DFT-r2SCAN run on amorphous InGaZnO4 (a-InGaZnO4), O atom (neighbours Ga at 2.00 Å (which has 4 O), Zn at 2.08 Å (4 O), In at 2.09 Å (4 O), Zn at 2.14 Å (4 O); 3.72 Å from the defect) at interstitial H (charge -1; as H on metal; nearest metals Zn at 1.6 Å, Ga at 1.9 Å, Zn at 2.7 Å, Zn at 3.0 Å and Zn at 3.6 Å) (remark: not checked against measurements; a learned potential made the glass; usually not the lowest form at this charge; without the cell's charged background, about 0.2 eV higher per unit of positive charge; with the core hole its sign may differ) finished: initial-state O 1s core-level shift (CLS) from the mean O binding energy in the defect-free film = 0.54 eV, change in the atom's initial-state O 1s binding energy on introducing the defect = -0.59 eV